PtGeTe(010) slab (#29)
functional: r2SCAN+rVV10
surface energy σ: 0.80 J m-2

pseudowollastonite-type barium germanate
functional: HSE06
calculated band gap Eg: 5.43 eV

MoMn4Ru3 (#187)
functional: r2SCAN
remark: the magnetic order is undecided
magnetization M: 0.01 μ_B/atom

Sr3V2O8 (strontium orthovanadate) (#166), (01-15) slab
functional: r2SCAN
surface energy σ: 0.75 J m-2